compound & case & functional & remark & hydrogen-to-deuterium isotope effect on the forward reaction rate at 125 °C & hydrogen-to-deuterium isotope effect on the forward reaction rate at 400 °C \\
\hline
O vacancy near the interface of SiO$_{2}$ on a Si$_{0.75}$Ge$_{0.25}$(001) layer strained to the Si lattice & 2.0 Å into the amorphous SiO2 from interface 1, total charge +1, reaction: among the atoms of Si-H-Si, a step that breaks Si-H and forms Si-Si and O-H & r²SCAN + harmonic transition-state theory & one path at one site in one model; a more direct path may be much lower; only H's modes are counted; no tunnelling; not checked against measurements & 1.9 & 1.6 \\